Computed values

Calculations on the neutral Pd_i defect in ZrTiPd2Si4 in No. 6 (32-atom supercell, elemental reference states) with PET-OMat-S (machine-learned potential) (remark: doubtful: the cell, or its vacuum, may be too small for this result) yield a defect formation energy of -0.3 eV.

With PET-OMat-S+D3(BJ) (machine-learned potential), we obtain for a neutral Se vacancy in MnBi2Se2Te2 in R-3m (28-atom cell, from the pure elements) a defect formation energy of 2.3 eV.

Calculations on a neutral Al vacancy in ScAlN2 in P3m1 (36-atom cell, from the pure elements) with PET-OMat-S (machine-learned potential) yield a defect formation energy of 8.4 eV.

With DFT-PBE, we obtain for the neutral O_i defect in andalusite (Al2SiO5) (32-atom supercell, elemental reference states) a defect formation energy of 2.2 eV.